We ran HSE06+D3(BJ) on PtNb2S4Se2 [C2/m] (-2.4% biaxial strain in the (010) plane) and found that its electronic DOS in a window of about ±0.2 eV centered on the Fermi energy is 0.126 states/eV per atom.

When Hf3Ti3CoSeS [P-6] (ε_biax = +0.8% in the (0001) plane) is calculated with TM, the electronic DOS in a window of about ±0.2 eV centered on the Fermi energy is 0.605 states/eV per atom.

When Hf5Al2N3 [R-3m] (+1% uniaxial strain along [11-20], other dimensions held) is calculated with DFT (PBEsol), the electronic DOS in a window of about ±0.2 eV centered on the Fermi energy is 0.346 states/eV per atom, the elastic strain energy is 1.557 meV atom⁻¹ and the σ_uniaxial (tensile > 0) is 3.404 GPa.

When La2RhGa4Ge2 [I4/mmm] is calculated with BEEF-vdW, the electronic DOS in a window of about ±0.2 eV centered on the Fermi energy is 0.496 states/eV per atom.

We ran r2SCAN meta-GGA on HfZr2Ag [P4/mmm] (ε_biax = -1% in the (110) plane) and found that its electronic DOS in a window of about ±0.2 eV centered on the Fermi energy is 0.784 states/eV per atom, its Fermi-surface average of vF is 2.920 10⁵ m/s, its elastic strain energy is 1.876 meV atom⁻¹ and its mean in-plane stress σ∥ (positive = tensile) is -1.450 GPa.

When Pd2CoSn4 [C2/m] is calculated with r2SCAN meta-GGA, the electronic DOS in a window of about ±0.2 eV centered on the Fermi energy is 0.443 states/eV per atom.

When BaSn [Cmcm] is calculated with DFT (PBEsol) (remark: doubtful), the electronic DOS in a window of about ±0.2 eV centered on the Fermi energy is 0.449 states/eV per atom.

When Zr6GaP2 [P-62m] is calculated with r2SCAN+D3(BJ)-ATM+SOC, the electronic DOS in a window of about ±0.2 eV centered on the Fermi energy is 0.302 states/eV per atom.